Calculated properties

CaAgP (Pnma)
functional: r2SCAN
mean Bader basin volume (Ca): 13.4 Å³
mean Bader basin volume (Ag): 20.4 Å³
mean Bader basin volume (P): 26.1 Å³

CaMg$_{14}$TiO$_{16}$ (P4/mmm)
functional: r2SCAN+U
mean Bader basin volume (Ca): 9.7 Å³
mean Bader basin volume (Mg): 4.6 Å³
mean Bader basin volume (Ti): 9.6 Å³
mean Bader basin volume (O): 14.3 Å³

Zr2CO (C2/c)
functional: r2SCAN
mean Bader basin volume (Zr): 12.2 Å³
mean Bader basin volume (C): 14.1 Å³
mean Bader basin volume (O): 12.1 Å³

K$_2$PrNdSe$_4$ (P2/m)
functional: r2SCAN+rVV10
mean Bader basin volume (K): 21.5 Å³
mean Bader basin volume (Pr): 20.8 Å³
mean Bader basin volume (Nd): 20.2 Å³
mean Bader basin volume (Se): 40.5 Å³